1. LaY (#160): PBE volume per atom 35 Å^3/atom